Calculated properties

1. Sr₂TlIO₆ [R3, rhombohedral]: r²SCAN+D3(BJ) conduction-band effective mass 0.91 m0
2. KNa₂TlBrCl₃ [Pm, monoclinic]: SCAN conduction-band effective mass 0.78 m0
3. Ga₅Al₃TeSe₇ [P3m1, trigonal]: LDA conduction-band effective mass 0.13 m0
4. Cd7S4Se3 [R3m]: r²SCAN+D4 conduction-band effective mass 0.13 m0
5. SrCaMg₄P₂As₂ [Cm, monoclinic]: r2SCAN (remark: doubtful) conduction-band effective mass 0.40 m0
6. ScAgS2 [C2]: mBJ conduction-band effective mass 0.80 m0
7. YAlF6 [Fm-3m]: r2SCAN conduction-band effective mass 0.62 m0
8. LiBaAs [P6₃/mmc, hexagonal]: WC (remark: doubtful) conduction-band effective mass 0.36 m0
9. Rb₂Zn₂PAs [P6̄m2, hexagonal]: WC conduction-band effective mass 0.07 m0
10. CsRbInGaO₄ [I4̄, tetragonal]: r²SCAN+D4 conduction-band effective mass 0.37 m0
11. RbSnAs [P3m1, trigonal]: WC conduction-band effective mass 0.15 m0
12. CsRb2SbF6 [R3]: PBEsol+D3 conduction-band effective mass 2.48 m0
13. K2TeO4 [I4/mmm]: PBEsol conduction-band effective mass 0.64 m0
14. SrPbSe2 [P4/mmm]: rSCAN conduction-band effective mass 0.16 m0
15. Ca₂ZrTiO₆ [C2/m, monoclinic]: r²SCAN+D3(BJ)-ATM conduction-band effective mass 0.86 m0
16. KNaHfF₆ [P312, trigonal]: HSE06 conduction-band effective mass 0.62 m0
17. Na2PtS2 [Immm]: PBEsol (remark: doubtful) conduction-band effective mass 0.39 m0
18. ZnPSe₃ [R3̄, rhombohedral]: r²SCAN+rVV10 conduction-band effective mass 0.19 m0
19. Ga₂GeSe [I4̄2d, tetragonal]: GLLB-SC conduction-band effective mass 0.04 m0
20. NaAgLiRhH₆ [F4̄3m, cubic]: vdW-DF3-opt1 conduction-band effective mass 0.85 m0
21. ScZn₃AlO₆ [R3m, rhombohedral]: LDA conduction-band effective mass 0.33 m0
22. Mg2In2S3Te2 [P-3m1]: r²SCAN+D3(BJ) conduction-band effective mass 0.32 m0
23. HgTlInSnI4 [Cm]: r²SCAN+SOC conduction-band effective mass 0.32 m0
24. Mg₃PbSe₄ [I4̄2m, tetragonal]: LDA conduction-band effective mass 0.48 m0